First-principles data

ordered Al0.875Ga0.125P0.25As0.75 in Imm2 by PBEsol → cell volume per atom 22.3 Å³/atom